Calculated properties

DFT (r2SCAN) gives a free-standing wire, 0.48 nm across and running along [110], of zirconium trialuminide (I4/mmm, tetragonal) (D0₂₃ structure, 6 atoms per repeat unit, composition Al4Zr2) (remark: magnetic here, unlike the bulk, perhaps spuriously) a mean relative bond-length change Δd/d0 on relaxing the ideal bulk-truncated structure of -1.6 % and a largest center-to-center distance between atoms across the nanowire of 3.5 Å.
DFT (r2SCAN) predicts that a free-standing 0.83 nm diameter [100] nanowire of ZrSi2 (Cmcm) (12 atoms per repeat, as Zr4Si8) (remark: partly reconstructed from the ideal cut) has a mean relative bond-length change Δd/d0 on relaxing the ideal bulk-truncated structure of 3.3 % and a largest center-to-center distance between atoms across the nanowire of 7.5 Å.
DFT (r2SCAN) predicts that a free-standing wire, 0.6 nm across and running along [100], of cobalt disilicide (Fm-3m, cubic) (12 atoms/cell, cell formula Co4Si8) (remark: partly reconstructed from the ideal cut; magnetic here, unlike the bulk, perhaps spuriously) has a mean relative bond-length change Δd/d0 on relaxing the ideal bulk-truncated structure of -0.3 %.
DFT (r2SCAN) predicts that a free-standing wire, 0.77 nm across and running along [001], of diplatinum silicide (I4/mmm, tetragonal) (18 atoms/cell, cell formula Pt12Si6) (remark: magnetic here, unlike the bulk, perhaps spuriously) has a mean relative bond-length change Δd/d0 on relaxing the ideal bulk-truncated structure of -1.9 % and a largest center-to-center distance between atoms across the nanowire of 6.7 Å.
DFT (r2SCAN) predicts that a free-standing wire, 0.83 nm across and running along [2-1-10], of tantalum disilicide (P6222, hexagonal) (18 atoms/cell, cell formula Ta6Si12) (remark: partly reconstructed from the ideal cut) has a mean relative bond-length change Δd/d0 on relaxing the ideal bulk-truncated structure of -1.9 % and a largest center-to-center distance between atoms across the nanowire of 7.2 Å.
DFT (r2SCAN) gives a free-standing wire, 0.75 nm across and running along [10-10], of Pt2Al3 (P-3m1, trigonal) (20 atoms/cell, cell formula Al12Pt8) (remark: partly reconstructed from the ideal cut; a lower structure may have been missed) a mean relative bond-length change Δd/d0 on relaxing the ideal bulk-truncated structure of 7.6 % and a largest center-to-center distance between atoms across the nanowire of 7.5 Å.
DFT (r2SCAN) gives a free-standing wire, 0.59 nm across and running along [100], of OsAl (Pm-3m, cubic) (6 atoms/cell, cell formula Al3Os3) (remark: magnetic here, unlike the bulk, perhaps spuriously) a mean relative bond-length change Δd/d0 on relaxing the ideal bulk-truncated structure of -0.7 % and a largest center-to-center distance between atoms across the nanowire of 4.5 Å.